- Cr4AlB6 [Cmmm], Ge substituting for Al, 1 in 4: hybrid DFT (HSE06) average DOS within approximately ±0.4 eV of the Fermi level 0.248 states/eV per atom
- Ti2Mo2SSe7 [P3m1]: DFT (LDA) average DOS within approximately ±0.4 eV of the Fermi level 0.321 states/eV per atom
- Ca2Pt3PdAl4 [P-4m2], iridium-for-platinum substitution (4-fold site), 1 in 12: r²SCAN-L average DOS within approximately ±0.4 eV of the Fermi level 0.490 states/eV per atom
- Ca6Mg6Pd11AuGa12 [P31m]: HISS average DOS within approximately ±0.4 eV of the Fermi level 0.339 states/eV per atom
- Mg3Y3RhPd2 [P31m], neutral B interstitial, 27-atom cell: HISS average DOS within approximately ±0.4 eV of the Fermi level 0.527 states/eV per atom
- Nb2GaC MAX phase, iron-for-gallium substitution, 25% Fe: hybrid DFT (HSE06) average DOS within approximately ±0.4 eV of the Fermi level 0.331 states/eV per atom, spin polarization near the Fermi level 1.55 %, total spin moment per cell 2.052 Bohr magnetons, largest local magnetic moment (spin contribution) 3.083 Bohr magnetons
- SrMg2InGe [I4mm]: DFT-PBEsol average DOS within approximately ±0.4 eV of the Fermi level 0.299 states/eV per atom
- ScTiNi [Pnma]: vdW-DF2 average DOS within approximately ±0.4 eV of the Fermi level 0.948 states/eV per atom